Formula  Symmetry  Method  Remark  Highest-frequency Γ mode without LO–TO splitting [cm-1]
Zn3Cd2S3Se2  Imm2, #44  DFT (PBEsol)  without LO-TO splitting  305
ZrIrGa2  Cmcm  DFT (PBEsol)  without LO-TO splitting  248